Computed values

TiMoCo3Al3 (space group P-4m2) by PET-OMat-S (machine-learned potential) => ΔHf -0.29 eV per atom
Cd3Hg2Se5 (space group R3m) by SevenNet-l3i5 (machine-learned potential) => ΔHf -0.46 eV per atom
CdTiTeO6 (space group P-31c) by r²SCAN => ΔHf -1.97 eV per atom
CeCuCd (space group P-62m) by r²SCAN (remark: doubtful: it includes the strain energy of another functional's geometry) => ΔHf -0.16 eV per atom
Hg2CdO3 (space group Cmc21) by PBEsol => ΔHf -0.50 eV per atom
Zn2InSn2 (space group I4/mmm) by LDA => ΔHf 0.13 eV per atom
ScNi2TaO6 (space group R3) by HSE06 => ΔHf -2.58 eV per atom
monoclinic LaTaO4 by WC (remark: doubtful: it includes the strain energy of another functional's geometry) => ΔHf -3.37 eV per atom
HfV2N (space group Cmmm) by RPA@r²SCAN => ΔHf -0.77 eV per atom
Ir3Ni4 (space group Imm2) by SevenNet-0 (machine-learned potential) => ΔHf 0.08 eV per atom
NaPbLaBr6 (space group P3) by PBEsol => ΔHf -1.71 eV per atom
CuGe2SSe2 (space group P3m1) by HSE06 (remark: doubtful: it includes the strain energy of another functional's geometry) => ΔHf -0.13 eV per atom
Mn5Al3 (space group I4/mcm) by PBEsol => ΔHf 0.04 eV per atom
Ni5CoCu4Bi2 (space group Cm) by PBEsol => ΔHf 0.17 eV per atom
Pb2TaO4 (space group I4/mmm) by r²SCAN => ΔHf -1.91 eV per atom
TaV3Co4Ge4 (space group Pm) by r²SCAN => ΔHf -0.28 eV per atom
Ge8H26Al2N4 (space group P-1) by rSCAN (remark: doubtful: it includes the strain energy of another functional's geometry) => ΔHf -0.03 eV per atom
MgTa2Pt4Zn (space group R-3m) by MS-PBEl (remark: doubtful: it includes the strain energy of another functional's geometry) => ΔHf -0.57 eV per atom
TiMnSb (space group P4/nmm) by r²SCAN => ΔHf -0.23 eV per atom
NaHSe (space group P4/nmm) by RPA@r²SCAN => ΔHf -0.70 eV per atom; vs observed: NaHSe (II, R-3m): formation enthalpy -116.3 kJ/mol
MnCoTiSi2 (space group I-4m2) by RPA@PBEsol (remark: doubtful: it includes the strain energy of another functional's geometry) => ΔHf -0.38 eV per atom
NiCo6Pt (space group P-6m2) by MACE-MPA-0 (machine-learned potential) => ΔHf -0.03 eV per atom
BaPd2Cd (space group Pmmn) by SevenNet-l3i5 (machine-learned potential) => ΔHf -0.53 eV per atom
Li7TaO6 (space group R3) by rVV10 (remark: doubtful: it includes the strain energy of another functional's geometry) => ΔHf -2.40 eV per atom